{"formula": "N2 adsorbed on the (111) face of rhodium after preadsorption of 1.9 C5H4CH3 groups per nm²", "case": "slab cell with a surface area of 1.57 nm²", "xc": "optB88-vdW//rev-vdW-DF2", "remark": "the same calculation in rev-vdW-DF2 missed its lab check on clean surfaces; the clean surface's cell may differ in width", "adsorption energy difference from the bare surface (positive if weaker) [eV]": -0.04}
{"formula": "(CH3)3CNH2* on Ru(0001) with C5H5 preadsorbed at 1.9 nm⁻²", "case": "slab cell with a surface area of 1.59 nm²", "xc": "rev-vdW-DF2", "remark": "this method missed its lab check on clean surfaces; the clean surface's cell may differ in width", "adsorption energy difference from the bare surface (positive if weaker) [eV]": 0.37}
{"formula": "HCOO adsorbed on Mo(110) precovered with 2.3 (EtCp) per nm²", "case": "1.75 nm² cell", "xc": "optB88-vdW//rev-vdW-DF2", "remark": "the same calculation in rev-vdW-DF2 missed its lab check on clean surfaces; the clean surface's cell may differ in width", "adsorption energy difference from the bare surface (positive if weaker) [eV]": 0.04}
{"formula": "Ir(C2H4)2(acac) adsorbed on Ir(211) precovered with 7.7 NH per nm²", "case": "1.82 nm² cell, acac: acetylacetonate", "xc": "rev-vdW-DF2", "remark": "this method missed its lab check on clean surfaces; it may split as it lands; it binds differently on the clean surface", "adsorption energy difference from the bare surface (positive if weaker) [eV]": 1.74}